First-principles data

[r2SCAN+rVV10] tetragonal SbSe₄Sr₃ [I4/mmm]: shortest Sb–Se bond length = 2.97 Å, shortest Sr–Se bond length = 3.06 Å
[r2SCAN] Sr2AgBiO6 [P21/c]: bulk modulus B0 = 86 GPa
[HSE06] Na2BiIO6 [P21/c]: calculated smallest direct gap = 3.48 eV, calculated SOC-corrected band gap = 2.53 eV, calculated minimum direct band gap with spin-orbit coupling = 3.19 eV
[r2SCAN+U+rVV10] rhombohedral Cl₈NaTlV₂ [R3̄]: formation energy from the elements = -1.5 eV per atom
[r2SCAN+rVV10] monoclinic BiGeTe₂Y₄ [P2/m]: unscreened Drude plasma frequency ħω_p = 3.42 eV, lowest unscreened intraband plasma energy over electric-field directions = 3.32 eV, lowest plasmon energy = 0.92 eV, above-plasmon transparency window width = 0.21 eV, solar absorptance at zero transmittance = 62 %, visible light transmission (VLT) through a 10 nm film = 38 %
[r2SCAN+rVV10] monoclinic Br₆LiU [C2]: shortest Li–Br bond length = 2.66 Å, shortest U–Br bond length = 2.67 Å
[r2SCAN+rVV10] trigonal Al₂Br₆CdCl₂ [P3̄]: calculated bandgap = 3.7 eV
[r2SCAN] orthorhombic BaCuCmS₃ [Cmcm]: average volume per atom = 24 Å^3/atom